Task: estimate the DD-RSH-CAM result for an Ag interstitial in rutile O₂Ti (remark: a lower state may be missing; less sure for a partly filled d or f shell; the guest may have taken a host atom's site; this method missed its lab check).
Answer: trap level E_t − E_v (3+/2+) 1.38 eV, trap depth E_c − E_t (3+/2+) 2.70 eV, trap level E_t − E_v (2+/+) 1.69 eV and trap depth E_c − E_t (2+/+) 2.38 eV

Task: estimate the DD-r²SCAN result for Sb on Al's site in alpha-Al2O3 (R-3c) (net spin 1 μB at charge +1 and 0 μB at charge 0) (remark: one charge is never the lowest (negative U)).
Answer: trap level E_t − E_v (+/0) 5.26 eV and trap depth E_c − E_t (+/0) 4.89 eV

Task: estimate the HSE06 hybrid DFT result for Sn interstitial inside the layer of free-standing monolayer 1T-SnS₂ (remark: the same atoms are lower as another defect; such values missed their lab check).
Answer: trap level E_t − E_v (2+/+) 1.29 eV, trap depth E_c − E_t (2+/+) 1.24 eV, ε(+2/+1) vs. vacuum -6.15 eV, trap level E_t − E_v (+/0) 1.62 eV, trap depth E_c − E_t (+/0) 0.91 eV and ε(+1/0) vs. vacuum -5.83 eV

Task: estimate the r2SCAN meta-GGA result for Fe replacing Al in wurtzite AlN (most favourable atomic arrangement for each defect charge) (remark: not checked against measurements).
Answer: trap level E_t − E_v (+/0) 0.36 eV, ∂(ε(+1/0) − E_VBM)/∂P 9 meV/GPa and linear pressure coefficient of E_CBM − ε(+1/0) 33 meV/GPa

Task: estimate the r2SCAN meta-GGA result for P replacing N in hexagonal GaN (most favourable atomic arrangement for each defect charge) (remark: one charge would lose its carrier to a band; not checked against measurements).
Answer: trap level E_t − E_v (+/0) -0.01 eV, ∂(ε(+1/0) − E_VBM)/∂P -1 meV/GPa and linear pressure coefficient of E_CBM − ε(+1/0) 36 meV/GPa

Q: What does HISS give for Zn at a substitutional site complexed with Bi at a substitutional site in Si-I (total spin moment of 1 μB in the 0 charge state and 0 μB in the -1 charge state) (remark: this method missed its lab check)?
A: The trap level E_t − E_v (0/−) is 0.43 eV and the trap depth E_c − E_t (0/−) is 0.99 eV.

Task: estimate the DD-r²SCAN result for Ni replacing Si in 4H-CSi (at the h site of Si, total magnetic moment 3 μ_B for q = -1 and 2 μ_B for q = -2).
Answer: trap level E_t − E_v (−/2−) 2.42 eV and trap depth E_c − E_t (−/2−) 1.08 eV

Q: What does DD-RSH-CAM give for Zr replacing As in monoclinic As₂Se₃ (C2/m, #12) (4i Wyckoff site, 6 Se neighbours, mean distance 2.68 Å) (remark: less sure for a partly filled d or f shell; this method missed its lab check)?
A: The trap level E_t − E_v (+/−) is 0.78 eV and the trap depth E_c − E_t (+/−) is 0.16 eV.